Calculated properties

Within r2SCAN, Ni_Ga at the perfect screw dislocation in GaP (space group F-43m) (Burgers vector 1/2⟨110⟩, line along ⟨110⟩, core structure: glide set, reconstructed with a double period, one defect per 15.4 Å of line) (remark: this method missed its lab check in Si) is found to have an E<sub>b</sub> to the dislocation (q = -1, E<sub>b</sub> > 0 attractive) of 0.66 eV, an E<sub>b</sub> to the dislocation (q = 0, E<sub>b</sub> > 0 attractive) of 0.62 eV and an E<sub>b</sub> to the dislocation (q = -2, E<sub>b</sub> > 0 attractive) of 0.78 eV.